DFT results

compound, symmetry, theory, result, expt.
AuMn₄GeN₂, No. 187, r²SCAN, number of electrons in occupied 3d states per Mn atom 5.4; Mn 3d-band center vs. EF (occupied states) -3.44 eV; number of electrons in occupied 5d states per Au atom 9.7; Au 5d-band center vs. EF (occupied states) -4.88 eV; number of electrons in occupied 4s states per Ge atom 1.6; Ge 4s-band center vs. EF (occupied states) -9.08 eV, -
Mg2VRh5B2, P4/mbm, r²SCAN, DOS(EF) 0.27 per eV per atom, -
BeCdTe₂, No. 31, r2SCAN+rVV10 shifted to the HSE06 gap, RI at 589 nm (along a) 2.84; b-axis refractive index at 589 nm 2.99; RI at 589 nm (along c) 2.88, -
CsMgUBr6, P-31c, r2SCAN+U, average QTAIM atomic volume of Cs 40.7 Å^3; average QTAIM atomic volume of Mg 6.1 Å^3; average QTAIM atomic volume of U 23.1 Å^3; average QTAIM atomic volume of Br 42.5 Å^3, -
BiNi₄La₂As₃, No. 115, r²SCAN, average QTAIM atomic volume of La 21.1 Å^3; average QTAIM atomic volume of Ni 14.0 Å^3; average QTAIM atomic volume of Bi 22.8 Å^3; average QTAIM atomic volume of As 20.6 Å^3, -
BaSO₄, No. 14, r2SCAN shifted to the HSE06 gap, zero-frequency electronic refractive index 1.64; high-frequency dielectric constant 2.69; refractive index n (λ = 589 nm) 1.65; Δn (long-wavelength limit) 0.027; optical birefringence at 589 nm 0.028; Abbe number 77, "BaSO4 (barite, Pnma): refractive index = 1.637 (single crystal, at 589 nm); BaSO4 (barytes, Pnma): size of the birefringence = 0.012 (at 589 nm, gamma minus alpha)"
AcCsSe₂, No. 166, r2SCAN+rVV10, number of electrons in occupied 5p states per Cs atom 6.0; centroid of the occupied Cs 5p PDOS (E_VBM = 0) -7.64 eV; number of electrons in occupied 6d states per Ac atom 1.7; number of electrons in occupied 5f states per Ac atom 0.4; centroid of the occupied Ac 5f PDOS (E_VBM = 0) -1.73 eV; number of electrons in occupied 4p states per Se atom 4.8, -
Mg2In9Sn, P4/mmm, r²SCAN, R at λ = 450 nm 91 %; R at λ = 550 nm 91 %; R at λ = 633 nm 91 %; R at λ = 650 nm 90 %, -